Computed values

r2SCAN run on a-InGaZnO4 (cooling rate 270 K/ps), 17 O atoms (those within 4 Å of the defect) at an O vacancy with one H 2.7 Å away (charge -1; as H on metal; the missing O was bonded to 1 In, 1 Ga and 1 Zn; the metals nearest to the vacant site are In at 1.3 Å, Ga at 1.6 Å, Zn at 2.7 Å, In at 3.1 Å and Ga at 3.4 Å) (remark: not checked against measurements; a learned potential made the glass; metals trap two of the electrons, and in HSE06 such forms are almost never as stable as charge +1; without the cell's charged background, about 0.2 eV higher per unit of positive charge) finished: initial-state ⟨E_B(defect) − E_B(no defect)⟩ for the O 1s level of the same atoms = -0.01 eV
r2SCAN run on amorphous mixed oxide of indium, gallium and zinc in the atomic proportions 1:2:1, 11 O atoms (those within 4 Å of the defect) at an O vacancy (charge 0; the missing O was bonded to 1 In and 3 Ga; nearest metals Ga at 1.4 Å, In at 2.0 Å, Ga at 2.3 Å, Ga at 2.6 Å and Ga at 3.5 Å) (remark: not checked against measurements; a learned potential made the glass) finished: initial-state ⟨E_B(defect) − E_B(no defect)⟩ for the O 1s level of the same atoms = -0.03 eV
r2SCAN run on amorphous In-Zn oxide (In:Zn = 2:1), 10 non-hydroxyl O atoms (those within 4 Å of the defect) at interstitial H (charge -1; as a hydroxyl; nearest metals Zn at 2.5 Å, In at 2.6 Å, In at 2.6 Å, Zn at 2.7 Å and In at 2.9 Å) (remark: not checked against measurements; a learned potential made the glass; it may ionize in a larger cell; metals trap two of the electrons, and in HSE06 such forms are almost never as stable as charge +1; includes a lasting rearrangement of the glass; without the cell's charged background, about 0.2 eV higher per unit of positive charge) finished: initial-state ⟨E_B(defect) − E_B(no defect)⟩ for the O 1s level of the same atoms = 0.11 eV
r2SCAN run on amorphous In2O3, 10 O atoms (those within 4 Å of the defect) at an O vacancy (charge +2; the missing O was bonded to 4 In; nearest metals In at 2.5 Å, In at 2.5 Å, In at 2.5 Å, In at 2.7 Å and In at 3.5 Å) (remark: not checked against measurements; a learned potential made the glass; without the cell's charged background, about 0.2 eV higher per unit of positive charge) finished: initial-state ⟨E_B(defect) − E_B(no defect)⟩ for the O 1s level of the same atoms = 0.33 eV
r2SCAN run on amorphous indium gallium oxide with an atomic In:Ga ratio of 1:1, 13 non-hydroxyl O atoms (those within 4 Å of the defect) at interstitial H (charge -1; as a hydroxyl; nearest metals Ga at 2.4 Å, Ga at 2.6 Å, Ga at 2.6 Å, In at 2.7 Å and In at 3.4 Å) (remark: not checked against measurements; a learned potential made the glass; metals trap two of the electrons, and in HSE06 such forms are almost never as stable as charge +1; without the cell's charged background, about 0.2 eV higher per unit of positive charge) finished: initial-state ⟨E_B(defect) − E_B(no defect)⟩ for the O 1s level of the same atoms = 0.05 eV
r2SCAN run on amorphous indium zinc oxide with an atomic In:Zn ratio of 1:5, 11 O atoms (those within 4 Å of the defect) at an O vacancy (charge +2; the missing O was bonded to 2 In and 2 Zn; nearest metals In at 2.2 Å, Zn at 2.2 Å, In at 2.4 Å, Zn at 2.5 Å and Zn at 3.2 Å) (remark: not checked against measurements; a learned potential made the glass; the structure isn't a minimum in HSE06; without the cell's charged background, about 0.2 eV higher per unit of positive charge) finished: initial-state ⟨E_B(defect) − E_B(no defect)⟩ for the O 1s level of the same atoms = 0.31 eV
r2SCAN run on amorphous mixed oxide of indium, gallium and zinc in the atomic proportions 2:3:1, 12 O atoms (those within 4 Å of the defect) at an O vacancy (charge +2; the missing O was bonded to 1 In and 2 Ga; nearest metals Ga at 2.0 Å, In at 2.0 Å, Ga at 3.0 Å, Ga at 3.1 Å and Ga at 3.5 Å) (remark: not checked against measurements; a learned potential made the glass; without the cell's charged background, about 0.2 eV higher per unit of positive charge) finished: initial-state ⟨E_B(defect) − E_B(no defect)⟩ for the O 1s level of the same atoms = 0.22 eV
r2SCAN run on amorphous mixed oxide of indium, gallium and zinc in the atomic proportions 1:3:2, 11 non-hydroxyl O atoms (those within 4 Å of the defect) at interstitial H (charge -1; as a hydroxyl; nearest metals Ga at 2.3 Å, Zn at 2.4 Å, Zn at 2.7 Å, In at 2.8 Å and Ga at 2.8 Å) (remark: not checked against measurements; a learned potential made the glass; metals trap two of the electrons, and in HSE06 such forms are almost never as stable as charge +1; includes a lasting rearrangement of the glass; without the cell's charged background, about 0.2 eV higher per unit of positive charge) finished: initial-state ⟨E_B(defect) − E_B(no defect)⟩ for the O 1s level of the same atoms = 0.14 eV
r2SCAN run on amorphous mixed oxide of indium, gallium and zinc in the atomic proportions 2:1:3, 9 O atoms (those within 4 Å of the defect) at an O vacancy (charge +2; the missing O was bonded to 2 Ga and 2 Zn; nearest metals Ga at 1.9 Å, Zn at 2.4 Å, Ga at 2.4 Å, Zn at 2.5 Å and Zn at 3.6 Å) (remark: not checked against measurements; a learned potential made the glass; includes a lasting rearrangement of the glass; without the cell's charged background, about 0.2 eV higher per unit of positive charge) finished: initial-state ⟨E_B(defect) − E_B(no defect)⟩ for the O 1s level of the same atoms = 0.19 eV
r2SCAN run on amorphous mixed oxide of indium, gallium and zinc in the atomic proportions 2:2:1, 10 non-hydroxyl O atoms (those within 4 Å of the defect) at interstitial H (charge +1; as a hydroxyl; nearest metals In at 2.7 Å, Zn at 2.9 Å, In at 3.0 Å, Zn at 3.0 Å and In at 3.0 Å) (remark: not checked against measurements; a learned potential made the glass; includes a lasting rearrangement of the glass; without the cell's charged background, about 0.2 eV higher per unit of positive charge) finished: initial-state ⟨E_B(defect) − E_B(no defect)⟩ for the O 1s level of the same atoms = 0.01 eV
r2SCAN run on amorphous In-Ga-Zn oxide (In:Ga:Zn = 2:1:1), 13 O atoms (those within 4 Å of the defect) at an O vacancy (charge +2; the missing O was bonded to 2 In and 1 Ga; nearest metals In at 2.0 Å, In at 2.3 Å, Ga at 2.5 Å, In at 3.1 Å and In at 3.4 Å) (remark: not checked against measurements; a learned potential made the glass; includes a lasting rearrangement of the glass; without the cell's charged background, about 0.2 eV higher per unit of positive charge) finished: initial-state ⟨E_B(defect) − E_B(no defect)⟩ for the O 1s level of the same atoms = 0.12 eV
r2SCAN run on amorphous indium zinc oxide with an atomic In:Zn ratio of 1:3, 18 O atoms (those within 4 Å of the defect) at an O vacancy with one H 3.4 Å away (charge -1; as H on metal; the missing O was bonded to 3 In and 1 Zn; the metals nearest to the vacant site are In at 1.7 Å, Zn at 2.0 Å, Zn at 2.2 Å, Zn at 2.7 Å and Zn at 3.0 Å) (remark: not checked against measurements; a learned potential made the glass; it may ionize in a larger cell; metals trap two of the electrons, and in HSE06 such forms are almost never as stable as charge +1; without the cell's charged background, about 0.2 eV higher per unit of positive charge) finished: initial-state ⟨E_B(defect) − E_B(no defect)⟩ for the O 1s level of the same atoms = 0.03 eV
r2SCAN run on amorphous gallium zinc oxide with an atomic Ga:Zn ratio of 1:1, 13 non-hydroxyl O atoms (those within 4 Å of the defect) at interstitial H (charge -1; as a hydroxyl; nearest metals Zn at 2.2 Å, Zn at 2.4 Å, Ga at 2.5 Å, Ga at 3.0 Å and Ga at 3.0 Å) (remark: not checked against measurements; a learned potential made the glass; metals trap two of the electrons; includes a lasting rearrangement of the glass; without the cell's charged background, about 0.2 eV higher per unit of positive charge) finished: initial-state ⟨E_B(defect) − E_B(no defect)⟩ for the O 1s level of the same atoms = 0.21 eV
r2SCAN run on amorphous indium gallium oxide with an atomic In:Ga ratio of 1:5, 15 O atoms (those within 4 Å of the defect) at an O vacancy holding one H (charge -1; as H on metal; the missing O was bonded to 1 In and 2 Ga; nearest metals Ga at 1.8 Å, In at 2.1 Å, Ga at 2.1 Å, Ga at 3.4 Å and Ga at 3.6 Å) (remark: not checked against measurements; a learned potential made the glass; metals trap two of the electrons, and in HSE06 such forms are almost never as stable as charge +1; without the cell's charged background, about 0.2 eV higher per unit of positive charge) finished: initial-state ⟨E_B(defect) − E_B(no defect)⟩ for the O 1s level of the same atoms = -0.06 eV
r2SCAN run on amorphous mixed oxide of indium, gallium and zinc in the atomic proportions 3:1:2, 12 O atoms (those within 4 Å of the defect) at an O vacancy (charge +2; the missing O was bonded to 4 In; nearest metals In at 2.3 Å, In at 2.4 Å, In at 2.5 Å, In at 2.6 Å and Ga at 3.5 Å) (remark: not checked against measurements; a learned potential made the glass; without the cell's charged background, about 0.2 eV higher per unit of positive charge) finished: initial-state ⟨E_B(defect) − E_B(no defect)⟩ for the O 1s level of the same atoms = 0.38 eV